orthorhombic NbIrB3 (No. 63)
functional: mBEEF
calculated band gap: 0.0 eV